First-principles data

Crystal; Case; Method; Remark; Mean magnitude of the ²H quadrupolar coupling constant C_Q over 32 sites [MHz]; Lower end of the range of ²H C_Q magnitudes at 32 sites [MHz]; max abs(C_Q) for ²H over 32 sites [MHz]; 1σ scatter of absolute ²H C_Q values over 32 sites [MHz]; Mean magnitude of the ²H quadrupolar coupling constant C_Q over the 3 sites whose O is bonded to 1 Ga and 1 Zn [MHz]; Mean magnitude of the ²H quadrupolar coupling constant C_Q over the 6 sites whose O is bonded to 2 In and 1 Zn [MHz]
amorphous InGaZnO4 of low density (5.24 g/cm³); "hydroxyl's H at interstitial H (charge -1; with two electrons trapped on metals)"; HSE06 on r2SCAN geometries; "such values missed their lab check, which had only other elements; a learned potential made the glass; some sites may ionize in a larger cell; some sites aren't minima in HSE06; most sites include a lasting rearrangement of the glass; most sites are probably less stable than at charge +1"; 0.265; 0.168; 0.319; 0.042; 0.270; 0.291